formula; space group; functional; Voigt–Reuss–Hill shear modulus [GPa]; aggregate Young's modulus Y (VRH) [GPa]; isotropic Poisson ratio (VRH); longitudinal wave speed cL in a polycrystal [km s⁻¹]; vt (polycrystal) [km s⁻¹]; Debye temperature from elastic constants [K]
InSc3O6; Cm; SevenNet-0 (machine-learned potential); 45.93; 124.0; 0.349; 6.620; 3.186; 457.2